We ran HSE06 ΔSCF on r2SCAN+rVV10 geometries on a surface Al atom (bonded to F and 4 O, and to F of the adsorbate; 1.8 Å below the adsorbate-free surface's top heavy atom) beside intact adsorbed MoF6 on amorphous Al₂O₃ bearing 7.2 fluorine atoms per square nanometer (surface coverage 0.90 nm⁻²) (remark: its lab check passed, but had no case like this; one small patch, and a learned potential made the glass; the surface is metastable, as it has a lower form; at best metastable, as a reacted form is lower) and found that its Al 2p3/2 core-level shift with respect to the substrate line is 0.85 eV.